First-principles data

With r2SCAN+rVV10, we obtain for the reaction Ru(EtCp)* + H2 → RuH* + EtCpH on amorphous Si3N4 with 4.3 NH2 and 4.3 NH per nm², carrying the product of N-H* + Ru(EtCp)(dmpd) → N-Ru(EtCp)* + Hdmpd (1.16 nm² cell) (remark: its edge-sharing tetrahedra may be unusually reactive; one patch of a glass that a learned potential made; the precursor's own reaction is doubtful; the reference surface relaxed to a lower form; the slab has a lower form; the surface rearranged as it relaxed) a newly formed Ru-H bond length in the product of 1.55 Å.
With r2SCAN+rVV10, we obtain for the reaction RuO3(OH)* + H2 → RuHO3* + H2O on TiN(111), with a full layer of O in the places of the next N, and H on one O in three, carrying the product of O-H* + RuO4 → O* and (RuO4·H)* (slab cell with a surface area of 0.93 nm²) (remark: the reference surface relaxed to a lower form) a newly formed Ru-H bond length in the product of 1.55 Å.
Calculations on the reaction Ru(C6H6)(chd·H)* + H2 → Ru(chd·H)(H2)* + C6H6 (with further changes of bonds) on methylated amorphous SiO2 (a model of SiOCH), with 2.8 Si-CH3 and 1.4 OH per nm², carrying the product of O-H* + Ru(C6H6)(chd) → O-Ru(C6H6)(chd·H)* (slab cell with a surface area of 1.45 nm²) with r2SCAN+rVV10 (remark: one patch of a glass that a learned potential made; other bonds change too; the slab may have a lower form) yield a newly formed Ru-H bond length in the product of 1.75 Å.
Calculations on the reaction Ru(CO)3(tmm·H)* + H2 → RuH(CO)3* + tmm·H2 on amorphous Ta$_2$O$_5$ (4.7 OH per nm²) with Ru(tmm)(CO)$_3$ chemisorbed as O-Ru(CO)$_3$(tmm·H)* via H transfer from O-H* to the tmm ligand (slab cell with a surface area of 1.27 nm²) with r2SCAN+rVV10 (remark: one patch of a glass that a learned potential made; the slab has a lower form) yield a newly formed Ru-H bond length in the product of 1.60 Å.